Computed values

CrVO5 (P4/n) by r2SCAN+U → largest atomic moment 0.78 μB, magnetisation 0.00 T, lead of parallel spins over the best other order -8 meV per magnetic atom
Mn$_{2}$SeS (I-42d, tetragonal) by HSE06 → largest atomic moment 4.31 μB, magnetisation 0.00 T, lead of parallel spins over the best other order -102 meV per magnetic atom
NiTiO$_{3}$ (P1, triclinic) by r2SCAN+U → calculated least direct gap 2.84 eV
YbPt$_{3}$ (Pm-3m, cubic) by PBE → magnetic moment 0.17 μB per atom
Pb2MgTeO6 (R-3) by DD-r2SCANH with spin-orbit coupling → excess of the least direct gap over the band gap by DD-r2SCANH 0.00 eV
LiSc$_{2}$Si$_{2}$ (P4/mbm, tetragonal) by PBE → density 2.81 g/cm³, energy above competing phases 54 meV/atom, cohesive energy 4.42 eV/atom, states at Fermi level 0.70 per eV per atom
Li1 O4 V1 Zn1 (Pc) by r²SCAN → magnetic moment 0.00 μB per atom
CsAgTe (P63/mmc) by r²SCAN → volume 37.8 Å³ per atom
RbTlBr$_{3}$ (C2, monoclinic) by r2SCAN+rVV10 → magnetic moment 0.00 μB per atom
Li$_{2}$InGaTe$_{4}$ (I-4, tetragonal) by r²SCAN → formation energy -0.76 eV per atom
CsMo(CO$_{3}$)$_{2}$ (R-3, rhombohedral) by r²SCAN → volume 14.8 Å³ per atom
Tl4PbO3 (P3m1) by r²SCAN → calculated band gap 0.62 eV
Mg$_{2}$HfTiO$_{6}$ (R3, rhombohedral) by an optimally tuned hybrid (PBE-based, with a spin-orbit correction) → calculated excess of the least direct gap over the band gap, by the optimally tuned hybrid 0.03 eV
BaTiS$_{3}$ (P6$_{3}$mc, hexagonal) by r2SCAN+rVV10 → formation energy -1.97 eV per atom
Li$_{6}$BeMoO$_{6}$F$_{2}$ (Fm-3m, cubic) by r²SCAN → volume 7.6 Å³ per atom
CsAuTe (Pmma, orthorhombic) by an optimally tuned hybrid (PBE-based) → tuned share of exact exchange at short range 35.3 %, spread of the Wannier function that it's tuned on 3.40 Å²
Sr$_{2}$LuF$_{7}$ (I4mm, tetragonal) by HSE06 → calculated band gap 8.23 eV
CePt$_{3}$Cr$_{4}$O$_{12}$ (Im-3, cubic) by r2SCAN+U → formation energy -1.91 eV per atom
FeOsO4 (I41md) by HSE06 → formation energy -1.28 eV per atom
InGaF6 (R-3) by r2SCAN+U → magnetic moment 0.00 μB per atom
Lu3CuO5 (R3m) by r²SCAN → volume 13.8 Å³ per atom
La$_{2}$NiPtO$_{6}$ (R-3, rhombohedral) by r²SCAN → largest atomic moment 1.57 μB, magnetisation 0.00 T, lead of parallel spins over the best other order -12 meV per magnetic atom
MgRuSn$_{4}$ (I4/mcm, tetragonal) by PBE → bulk modulus 74 GPa
Co3BO6 (P21), no spin by r2SCAN+U → bulk modulus 248 GPa
Ac2Ti2As2O3 (I4/mmm) by PBEsol, at 300 K with vibrations → volume at 300 K with vibrations by PBEsol 18.28 Å³ per atom
YFe2Co3 (P6/mmm) by r²SCAN → density 7.37 g/cm³, energy above competing phases 36 meV/atom, cohesive energy 4.75 eV/atom, states at Fermi level 0.46 per eV per atom
CoSc4Cl5 (C2/m) by HSE06 → calculated least direct gap 1.04 eV
LuAgF$_{4}$ (P-6, hexagonal) by HSE06 → calculated least direct gap 4.52 eV, density 7.81 g/cm³, energy above competing phases 17 meV/atom
TbRhSb (P6$_{3}$mc, hexagonal) by r²SCAN → volume 21.6 Å³ per atom
Rb$_{2}$TcI$_{6}$ (P2$_{1}$/c, monoclinic) by a study of an altermagnet's splitting in HSE06 (with r2SCAN+rVV10's k-mesh correction) (remark: from a coarse k-mesh) → mean altermagnetic splitting in HSE06 0.005 eV
Li4Mo3O11 (C2) by HSE06 → calculated band gap 4.97 eV
Mn(CN)$_{2}$ (P-43m, cubic) by r²SCAN → formation energy 0.12 eV per atom; vs experiment: Mn(CN)2 (Pn-3m): formation enthalpy 60.7 kJ/mol (single crystal, 298 K)